Calculations on Ti4Ta2C3Sb3 [C2/c, monoclinic] with r²SCAN yield an energy of formation of -0.7 eV per atom.